DFT results

Task: estimate the r²SCAN result for polar orthorhombic (Pca21) Hf0.5Zr0.5O2 with Zn on 3.12% of the cation sites and compensating vacancies on 1.56% of the O sites (stress-free, one quasi-random Zr16Hf15ZnO63 cell, single domain, axis 1 the long one and 3 along the polarization as counted from fluorite) (remark: not checked against measurements).
Answer: piezoelectric coefficient d33 -1.3 pm/V, piezoelectric coefficient d31 -3.8 pm/V, piezoelectric coefficient d32 -2.6 pm/V, piezoelectric coefficient d15 -3.3 pm/V, piezoelectric coefficient d24 7.8 pm/V and d33,f of a substrate-clamped film along the c axis -3.17 pm/V

Q: What does r²SCAN give for extra H atom at an interstitial site near the amorphous Al2O3/amorphous InGaZn4O7 interface (2.2 Å into the amorphous InGaZn4O7 from interface 1, bonded to 1 O at charge +1, bonded to 2 Ga at charge -1) (remark: one site in one model; the same calculation in HSE06 missed its lab check)?
A: The effective correlation energy U_eff at charge state 0 is -3.37 eV.

Q: What does r2SCAN-D4/SMD//B3LYP-D4 give for Zr–O bond cleavage in Zr(OH)3-OZr(OH)3 (ZrO2 cluster model) by HF2⁻ and NH4⁺ in aqueous solution (3 further explicit waters, etchant at 1 mol/L, its parts already together, a path on which the metal first binds the new group) (remark: this method missed its lab check; the change with temperature is unreliable; rough, as its top isn't a saddle; the metal has fewer neighbors than in many solids, so may react far more easily than its film; the metal may hold too few waters; ωB97M-V's barriers on metals are below measured ones; forms with a further bridge, which can be much lower, were left out)?
A: The log10 of the per-bond transition state theory rate in s⁻¹ at 80 °C with 1 M preformed etchant complex is 5.9.

Q: What does ωB97M(2)//PBE0-D3(BJ) give for the gas-phase reaction SnMe3(OtBu) → SnMe3(OH) + Me2C=CH2 (remark: not checked against measurements)?
A: The ΔH(298 K) of reaction is 63.0 kJ/mol.

Q: What does RPBE on r2SCAN+rVV10 geometries give for a shorted capacitor of tetragonal (P4mm) PbTiO3 (001) between TiN(001) electrodes (17 cation planes thick, ending in TiO2, rock-salt TiN strained to fit the film, abrupt single-domain model) (remark: the same calculation in HSE06 missed its lab check; the electrode is strained by up to 8.1%; sensitive to the k-mesh; carriers spilled into the film in r2SCAN+rVV10, so barriers and fields reflect a pinned band edge, not the interface)?
A: The n-type SBH (polarization away from the interface) is -0.02 eV, the Schottky barrier for electrons ΦBn (P toward the contact) is -0.44 eV, the hole injection barrier at the electrode from which the polarization points away is 1.70 eV and the hole barrier height for polarization directed toward the interface is 2.12 eV.

Q: What does ωB97M-V//ωB97X-D3(BJ) give for the gas-phase ion-pair formation e⁻ + InBr3(NHMe2) → InBr3⁻ + HNMe2⁺ + e⁻ (remark: not checked against measurements)?
A: The thermochemical onset at 0 K is 7.20 eV.

Task: estimate the r²SCAN result for an O atom (bonded to 3 In and 1 Ga; 3.24 Å from the defect) at interstitial H (charge -1; as H on metal; nearest metals In at 2.0 Å, In at 2.0 Å, In at 2.5 Å, In at 3.0 Å and Zn at 3.1 Å) in amorphous InGaZnO_x (In/Ga/Zn molar ratio 10/1/1) (remark: not checked against measurements; a learned potential made the glass; usually not the lowest form at this charge; without the cell's charged background, about 0.2 eV higher per unit of positive charge; with the core hole its sign may differ).
Answer: ΔEB(O 1s, initial state) with respect to the pristine-film O average -0.26 eV and initial-state oxygen 1s core-electron binding energy minus that of the same atom without the defect -0.05 eV

Task: estimate the HSE06 on r2SCAN+rVV10 geometries result for polar orthorhombic (Pca21) ZrO2 with Sc on 6.25% of the cation sites and compensating vacancies on 1.56% of the O sites ((111) film at +1% biaxial strain, one quasi-random Zr30Sc2O63 cell, uniform polarization reversal with oxygen crossing the cation planes, through Pbcm).
Answer: calculated VBM–CBM gap (at the transition state) 4.81 eV

Task: estimate the PBEsol result for an isolated Rh adatom on clean β-Si3N4(0001) (remark: the same calculation in r2SCAN+rVV10 missed its lab check on metal adatoms; the surface is metastable, as it has a lower form).
Answer: adsorption energy referenced to the isolated gas-phase atom (negative if bound) -5.882 eV

Q: What does CCSD(T)//ωB97X-D3(BJ) give for the ionizing electron–Mo(CO)2(NH3) collision producing Mo(CO)(NH3) + CO⁺ + 2e in the gas phase (remark: not checked against measurements; some of this molecule's thresholds have a large triples correction; a ground state's spin is unsure)?
A: The thermochemical onset at 0 K is 15.93 eV.

Task: estimate the optB88-vdW//rev-vdW-DF2 result for SiF4* on the Si-terminated RhSi(011) surface (MnP structure type, axes b < a < c) (remark: the same calculation in rev-vdW-DF2 missed its lab check).
Answer: chemisorption or physisorption energy (negative if bound) -0.32 eV and formation energy referenced to gas-phase HF, SiH4 and H2 -5.68 eV

Task: estimate the r²SCAN result for a Ga atom (bonded to 4 O; 3.92 Å from the defect) at interstitial H (charge -1; as H on metal; nearest metals Zn at 1.8 Å, Ga at 1.8 Å, In at 2.1 Å, In at 2.7 Å and Zn at 3.1 Å) in amorphous InGaZnO4 (a-InGaZnO4) (remark: such values missed their lab check; a learned potential made the glass; usually not the lowest form at this charge).
Answer: ⁷¹Ga C_Q -11.2 MHz and electric-field-gradient (EFG) asymmetry η 0.88